| compound | space group | system | method | remark | result |
|---|---|---|---|---|---|
| Sb2TeO6 | Ccce | - | DFT-LDA | - | hole mass (harmonic mean over directions) 1.428 m_e |
| ScRbTe2 | P63/mmc | - | mTASK | - | hole mass (harmonic mean over directions) 0.396 m_e |
| Zn2HgCdTe4 | Amm2 | Cm order with 46% unlike pairs | GLLB-SC | - | hole mass (harmonic mean over directions) 0.151 m_e |
| C14H8O2 | P21/c | at 0.5 GPa | r2SCAN meta-GGA | doubtful | hole mass (harmonic mean over directions) 6.218 m_e |
| HgGa2Te2Se2 | P1 | - | DFT-LDA | - | hole mass (harmonic mean over directions) 0.181 m_e |
| Ga2TeSe | P3m1 | P3m1 order with 33% unlike pairs | r2SCAN+D3(BJ) | - | hole mass (harmonic mean over directions) 0.234 m_e; energy relative to the P-6m2 order with 33% unlike pairs 0.620 meV/atom |
| HfAlAgSe4 | I-4 | - | DFT (PBEsol) | doubtful | hole mass (harmonic mean over directions) 1.242 m_e |
| Ag3SO3F3 | R3 | - | r2SCAN meta-GGA | - | hole mass (harmonic mean over directions) 2.455 m_e |
| BiS2 | C2/c | - | r2SCAN meta-GGA | doubtful | hole mass (harmonic mean over directions) 0.561 m_e |
| Mg6SnO8 | Fm-3m | +0.75% biaxial strain in the (001) plane | MS0 | doubtful | hole mass (harmonic mean over directions) 1.604 m_e |
| Hg2Pb3S4Se | I-4m2 | - | r2SCAN meta-GGA | - | hole mass (harmonic mean over directions) 0.845 m_e |
| C10H6I2N2O4 | P-1 | - | DFT-LDA | - | hole mass (harmonic mean over directions) 3.781 m_e |
| Sn2CdMgCs4 | C2/m | - | r2SCAN meta-GGA | doubtful | hole mass (harmonic mean over directions) 0.884 m_e |
| ScRbS2 | P63/mmc | - | r2SCAN+D3(BJ)+SOC | - | hole mass (harmonic mean over directions) 0.647 m_e |
| WLiAgO4 | C2 | C2 order | EV93 | - | hole mass (harmonic mean over directions) 4.242 m_e |
| Pb2SeBr2 | R-3m | -1.2% uniaxial strain along [1-100] | DFT-LDA | - | hole mass (harmonic mean over directions) 0.494 m_e |
| TlInF6 | R-3 | - | DFT (PBEsol) | doubtful | hole mass (harmonic mean over directions) 2.060 m_e |
| Rh3Li2NaSe6 | R-3 | - | DFT (PBEsol) | doubtful | hole mass (harmonic mean over directions) 1.294 m_e |
| chalcopyrite InAgS2 | - | -1.5% uniaxial strain along [110], other dimensions held | DFT (PBEsol) | doubtful: the gap is so narrow that the bands may be inverted | hole mass (harmonic mean over directions) 0.151 m_e |
| Sc2In3N5 | C2/m | +1% uniaxial strain along [001] | AK13 | - | hole mass (harmonic mean over directions) 0.528 m_e |
| TaLuO4 | Cmc21 | +3% uniaxial strain along [001] | TASK | - | hole mass (harmonic mean over directions) 1.971 m_e |
| C5H7F2N5 | Pnma | - | rVV10 | - | hole mass (harmonic mean over directions) 2.795 m_e |
| Cs2Te3 | Cmc21 | +2% uniaxial strain along [100] | SCAN | - | hole mass (harmonic mean over directions) 1.329 m_e |
| ZnPbMg2Te4 | Cm | - | MGGAC | - | hole mass (harmonic mean over directions) 0.580 m_e |